HSE06-D3(BJ)//r²SCAN+rVV10 run on (101) surface of α-cristobalite SiO2 with 4.9 Q³ silanols per nm², reaction O-SiMe2Cl* + NH3 → O-SiMe2(NH2)* + HCl (co-reactant's ligand exchange; following O-H* + SiMe2Cl2 → O-SiMe2Cl* + HCl; the grafted Si is bonded to one O of the surface), computational cell spanning 1.63 nm^2 (remark: not checked against measurements) finished: reactant adsorption energy (negative if bound) = -0.70 eV, ΔE_rxn (separated reactants → separated products) = 0.38 eV, net energy change from isolated reactants to isolated products at the most favorable site examined = 0.30 eV, E(adsorbed products before desorption) − E(separated reactants) = -0.16 eV, desorption energy of the gas-phase product = 0.54 eV